When interstitial H in monoclinic HfO2 [P21/c] (net spin 0 μB at charge +1 and 1 μB at charge 0, in a metastable form at charge 0) is calculated with DD-r²SCAN (remark: one charge is never the lowest (negative U); the host also self-traps holes; such values missed their lab check), the vertical luminescence energy for valence-band hole capture, initial defect charge 0 is 4.87 eV.